Computed values

When Rh in place of one Si atom 1.5 Å below the Si-terminated IrSi(011) surface (axes b < a < c) is calculated with rev-vdW-DF2 (remark: this method missed its lab check on pure metals; a whole plane shifted sideways, so it may depend on the slab's size), the formation energy of substitutional Rh on the Si site (referenced to the elemental solids) is 2.53 eV.
We ran RPBE on rescaled rev-vdW-DF2 geometries on a single Ga-for-Si substitution 1.6 Å under the mixed Ni–Si termination of NiSi(010) (axes b < a < c) (remark: the same calculation in rev-vdW-DF2 missed its lab check on pure metals) and found that its substitution energy of Ga for Si (Ga referenced to gas-phase GaH3 minus 3/2 H2, Si to solid Si) is -0.71 eV and its segregation energy relative to the equivalent site 5.0 Å below the surface (negative if this site is favored) is 0.13 eV.
When Ag in place of one Ti atom 1.1 Å below the Si/Ti-terminated Ti5Si3(0001) surface is calculated with rev-vdW-DF2 (remark: this method missed its lab check on pure metals), the formation energy of substitutional Ag on the Ti site (referenced to the elemental solids) is 2.10 eV and the segregation energy relative to the equivalent site 3.8 Å below the surface (negative if this site is favored) is -0.02 eV.
When Ag substituted for a single top-layer atom at the (111) face of ferromagnetic Ni is calculated with RPBE on rescaled rev-vdW-DF2 geometries (remark: the same calculation in rev-vdW-DF2 missed its lab check on pure metals), the incorporation energy of Ag in place of Ni with respect to crystalline Ag and ferromagnetic crystalline Ni is 0.10 eV and the segregation energy relative to the equivalent site 4.0 Å below the surface (negative if this site is favored) is -1.07 eV.
We ran RPBE on rescaled rev-vdW-DF2 geometries on the Ru(10-10) slab with a single Rh-for-Ru substitution at 3.0 Å depth (remark: the same calculation in rev-vdW-DF2 missed its lab check on pure metals) and found that its formation energy of substitutional Rh on the Ru site (referenced to the elemental solids) is 0.04 eV and its segregation energy relative to the equivalent site 4.6 Å below the surface (negative if this site is favored) is 0.09 eV.
We ran r2SCAN on La on Zr's site in amorphous Zr41Si11N48 (mean over sites) (remark: not checked against measurements; a learned potential made the glass) and found that its substitution energy with bulk La and bulk Zr as reference states is 1.26 eV.
When the Cu(110) slab with a single H-for-Cu substitution at 1.2 Å depth (H sits at the side of the vacancy, whose formation is included) is calculated with BEEF-vdW on rescaled rev-vdW-DF2 geometries (remark: the same calculation in rev-vdW-DF2 missed its lab check on pure metals; metastable, as a structure with a displaced host atom lies lower), the substitution energy of H for Cu, H from gaseous ½ H2, Cu returned to solid Cu is 0.91 eV and the segregation energy relative to the equivalent site 3.7 Å below the surface (negative if this site is favored) is -0.50 eV.
When Rh antisite (Al site, 4.3 Å below the surface) in Al/Rh-terminated RhAl(110) is calculated with rev-vdW-DF2 (remark: this method missed its lab check on pure metals), the formation energy of substitutional Rh on the Al site (referenced to the elemental solids) is 3.09 eV.
We ran rev-vdW-DF2 on a single Pt-for-Ti substitution 5.1 Å under the mixed Si–Ti termination of TiSi(210) (axes b < c < a) (remark: this method missed its lab check on pure metals) and found that its formation energy of substitutional Pt on the Ti site (referenced to the elemental solids) is 1.73 eV.
We ran RPBE on rescaled rev-vdW-DF2 geometries on Ni in place of one Ti atom 4.5 Å below the Si-terminated C49-TiSi2(021) surface (axes a < c < b, Ni relaxes off the site) (remark: the same calculation in rev-vdW-DF2 missed its lab check on pure metals; the real surface would probably be partly covered by its own adatoms) and found that its substitutional formation energy referenced to ferromagnetic solid Ni and to solid Ti is 2.34 eV.
We ran BEEF-vdW on rescaled rev-vdW-DF2 geometries on substitutional Pd at the Si site 2.6 Å below the Si-terminated (011) surface of MnP-type RhSi (axes b < a < c) (remark: the same calculation in rev-vdW-DF2 missed its lab check on pure metals) and found that its formation energy of substitutional Pd on the Si site (referenced to the elemental solids) is 2.74 eV and its segregation energy relative to the equivalent site 4.2 Å below the surface (negative if this site is favored) is -0.16 eV.
We ran BEEF-vdW on rescaled rev-vdW-DF2 geometries on Mg_Ni in NiAl(100) (Al-terminated, site depth 4.3 Å) (remark: the same calculation in rev-vdW-DF2 missed its lab check on pure metals; the clean slab may be magnetic) and found that its incorporation energy of Mg in place of Ni with respect to crystalline Mg and ferromagnetic crystalline Ni is 2.11 eV.